According to PW6B95-D3(BJ)//ωB97X-D3(BJ), the gas-phase oxygen transfer OsO4 + CO → OsO3 + CO2 (remark: the same calculation in ωB97M-V missed its lab check on transition metals' reaction enthalpies) has a ΔH_rxn at 298 K of -131.6 kJ/mol.

According to transition-state theory on optB88-vdW//r2SCAN+rVV10, the reaction Ru(tmm)(CO)3 → C7H5O3Ru* + H* (by C-H scission; Ru(tmm)(CO)3 = tricarbonyl(trimethylenemethane)ruthenium) at a full inhibitor layer of aniline (bound by aniline → C6H6N* + ½ H2; 2.0 per nm²) on clean (0001) surface of cobalt (10 Pa gas pressure, 1.47 nm² cell) (remark: not checked against measurements; from a constrained structure, not a true saddle; the inhibitors move aside, over an unknown barrier; the top may be a constrained point on the way into the layer; with estimated vibrations) has an activation energy for reaction out of the adsorbed state from the Arrhenius equation at 250 °C of 0.65 eV, a log k (base 10, k in s⁻¹) for the surface reaction from the adsorbed state at 250 °C of 5.8, a log10 of the rate constant of the reverse reaction in s⁻¹ at 250 °C of -10.3 and a log10 of the reactive sticking probability at 250 °C of -7.7.

According to LAK ΔSCF on r2SCAN geometries, an In atom (with a share of the trapped electrons; neighbours O at 2.12, 2.13, 2.17, 2.23 and 2.28 Å; nearest metal Zn at 2.82 Å; 2.1 Å from the defect) at an O vacancy (charge 0; the missing O was bonded to 3 In and 1 Zn; nearest metals Zn at 1.9 Å, In at 2.1 Å, In at 2.2 Å, In at 2.7 Å and Zn at 3.3 Å) in amorphous In-Zn mixed oxide with a molar In-to-Zn ratio of 1:1 (remark: not checked against measurements; a learned potential made the glass; the structure isn't a minimum in HSE06; it may ionize in a larger cell) has an In 3d binding energy relative to the average for indium in the defect-free film of -0.37 eV.

At the r2SCAN level, interstitial Si in B4C (Cm) shows a net atomic charge of Si from Bader analysis, defect charge state +4 of 2.94 e, a net atomic charge of Si from Bader analysis, defect charge state +2 of 2.69 e and a net atomic charge of Si from Bader analysis, defect charge state -1 of 2.67 e.

At the transition-state theory on rev-vdW-DF2//r2SCAN+rVV10 level, the reaction HfCl4 → HfCl4* (between the inhibitors) at a full inhibitor layer of 3-hexyne (bound by hexyne → C6H9* + ½ H2; 3.3 per nm²), less one molecule per cell, on clean (110) surface of molybdenum (10 Pa gas pressure, 1.54 nm² cell) (remark: not checked against measurements; from a constrained structure, not a true saddle; the top may be a constrained point on the way into the layer; with estimated vibrations) shows a log10 of the net rate per site in s⁻¹ at 150 °C, ignoring competing reactions of 0.2, a log10 of the net rate per site in s⁻¹ at 250 °C, ignoring competing reactions of 0.2 and a log10 of the net rate per site in s⁻¹ at 350 °C, ignoring competing reactions of -0.5.

At the ωB97M-V//ωB97X-D3(BJ) level, gaseous HfOBr (name: bromooxohafnium) (remark: not checked against measurements) shows a vertical ionization potential of 7.69 eV, an adiabatic ionization energy (AIE) of 7.57 eV, an electron affinity (vertical) of 1.96 eV, an EA_adiab of 2.03 eV and an anion vertical electron detachment energy (VEDE) of 2.13 eV.

According to r2SCAN, an O atom (bonded to 3 Ga; 3.05 Å from the defect) at interstitial H (charge +1; as a hydroxyl; nearest metals Zn at 2.4 Å, Ga at 2.6 Å, Ga at 2.6 Å, Zn at 2.8 Å and Zn at 2.8 Å) in amorphous Ga-Zn mixed oxide with a molar Ga-to-Zn ratio of 5:1 (remark: such values missed their lab check; a learned potential made the glass) has a nuclear quadrupole coupling constant C_Q of ¹⁷O of 6.03 MHz and an EFG asymmetry parameter η of 0.69.

According to r2SCAN, interstitial H near the interface of pseudomorphic Si on Si0.75Ge0.25(001) (bonded to 2 Si (charge +1) or 1 Si (charge -1), 1.3 Å into Si from interface 1) (remark: one site in one model; the same calculation in HSE06 missed its lab check) has a defect effective U parameter centered on charge state 0 of -0.08 eV.

According to rev-vdW-DF2, solid C3H9B (SMILES CB(C)C) (molecular solid, C2/c, 4 f.u. per primitive cell) (remark: the volume may be wrong, to judge by measurements) has a volumetric mass density of 0.806 g cm⁻³ and a unit-cell length along the unique axis of 10.725 angstrom.

At the detailed balance with unit sticking on rev-vdW-DF2 level, HI adsorbed on Ru/Si-terminated CsCl-type RuSi(110) (remark: this method missed its lab check on binding energies) shows a log10 k_des (s⁻¹) at 200 °C of 9.2, a log10 k_des (s⁻¹) at 300 °C of 10.1 and a log10 k_des (s⁻¹) at 400 °C of 10.7.

At the HSE06 on r2SCAN+rVV10 geometries level, antipolar orthorhombic (Pbca) HfO2 with Ce on 6.25% of the cation sites (clamped to the polar phase's (001) plane at 0% biaxial strain, in its own lowest orientation, one quasi-random Hf30Ce2O64 cell) (remark: not checked against measurements) shows a shift of the highest occupied level from its position in the polar Pca2_1 film, using anion alignment of -0.12 eV and an anion-aligned conduction band edge, with the polar Pca21 film's conduction band edge as zero of 0.04 eV.

According to harmonic transition-state theory on RPBE//rev-vdW-DF2, CH₃C(CH)C(CH₂)CH₃* dissociation to CH₃C(C)C(CH₂)CH₃* + H* at the (101̄5) surface of ruthenium has a log₁₀ of the forward rate constant kf (s⁻¹) at 200 °C of 11.9, a log₁₀ of the forward rate constant kf (s⁻¹) at 300 °C of 12.2, a log₁₀ of the forward rate constant kf (s⁻¹) at 400 °C of 12.4 and a base-10 logarithm of the per-site reverse rate constant in s⁻¹ at 300 °C and unit coverages of 5.4.

According to r2SCAN, a Ga atom (bonded to 4 O; 2.50 Å from the defect) at interstitial H (charge +1; as a hydroxyl; nearest metals Zn at 2.5 Å, In at 2.5 Å, Ga at 2.5 Å, Zn at 2.6 Å and In at 2.7 Å) in amorphous In-Ga-Zn oxide (In:Ga:Zn = 1:3:2) (remark: such values missed their lab check; a learned potential made the glass) has a ⁷¹Ga quadrupole coupling constant (C_Q) of 15.1 MHz and an EFG asymmetry parameter η of 0.65.

According to HSE06 ΔSCF on r2SCAN geometries, fluorine substituting for oxygen in α-quartz silica (charge -1, atom: Si with 3 O at 1.67 to 1.74 Å, 1 F at 1.72 Å and 1 Si at 2.41 Å, 1.2 Å from the defect) (remark: such values missed their lab check; the frozen core may make Si's shifts 10 to 20% too large) has a Si 2p BE shift vs. pristine crystal of -1.89 eV.

According to r2SCAN, copper at an interstitial site in ditantalum nitride (P3̄1m) has a Bader charge on Cu of -0.99 e, a local magnetic moment on Cu of 0.0 μ_B, a V_rel of 11.3 Å3, a d_min(Cu-Ta) of 2.35 angstrom and a d_min(Cu-N) of 2.55 angstrom.

At the HSE06 level, hydrogen substituting for selenium in hexagonal cadmium selenide (chemical potentials referenced to the elemental phases) (remark: not checked against measurements) shows a formation energy (EF = Eg/2) of 2.19 eV, a favored charge state for the Fermi level at the gap center of 1 e and a formation energy in the +1 charge state with the Fermi level at the valence band maximum of 1.40 eV.